Computed values

Si0.5Ge0.5(100)-(2×1), with one H on each dimer atom, after adsorbing 2.4 HCl per nm², 1.23 nm^2 surface supercell | r²SCAN+rVV10 (remark: a rebuilt layer, which a real surface needn't reach; one random arrangement of the alloy) | mean bonded H-Ge interatomic distance, added H attached to 1 Ge: 1.536 Å